a-In–Ga–Zn–O with cation ratio In:Ga:Zn = 4:2:3, H atom (neighbours Zn at 1.64 Å (which has 3 O), In at 2.15 Å (4 O); nearest O at 2.78 and 2.79 Å) at an O vacancy holding one H (charge 0; as H on metal; the missing O was bonded to 2 In and 2 Zn; nearest metals In at 1.9 Å, Zn at 2.2 Å, In at 2.3 Å, Zn at 2.3 Å and In at 3.3 Å) by LAK on r2SCAN geometries (remark: a learned potential made the glass; this form is never the stable one in HSE06) → s contribution to the local spin moment in the PAW sphere 0.026 electrons
alpha-quartz GeO2, O-site F, spin-polarized, total moment 0 μB at charge state +1 and 1 μB at charge state 0 by HISS (remark: one charge is never the lowest (negative U); one vibration describes it poorly; such values missed their lab check) → Huang–Rhys factor on the q = +1 potential energy surface, starting from the q = 0 structure 92, effective vibrational quantum ħΩ at charge +1 along the generalized coordinate Q between charge states +1 and 0 27 meV, effective vibrational quantum ħΩ at charge 0 along the generalized coordinate Q between charge states +1 and 0 22 meV, spectral width of the emission at T = 0 K (h⁺ capture, initial q = 0) 0.57 eV
Ru(0001)-(2×2) with 0.25 ML of O in hcp sites, C atom (in a molecule with no bond to the surface; bonded to 3 H and Si; C-Si 1.86 Å; one of 2 alike) of intact adsorbed SiMe3(OEt), surface coverage 0.99 nm⁻² by PBEsol ΔSCF on r2SCAN+rVV10 geometries (remark: not checked against measurements; the hole is probably overscreened in this small cell) → core-level C 1s binding-energy shift (relative to C bonded to 3 H and Si in gaseous SiMe3(OEt), after adding the adsorbate-free surface's work function) -0.12 eV
interfacial diffusion of Sn at the Rh(111)/α-quartz SiO2(0001) coincidence interface with O termination, 13:4 lattice match, 13.9° rotation, strains of -1.5% and -1.5% in SiO2 by r2SCAN meta-GGA (remark: this method missed its lab check; an idealized interface; metastable, as the host can rebuild around the defect) → segregation energy from the Rh lattice interior, most stable bulk site as reference (negative = stable segregation) -0.92 eV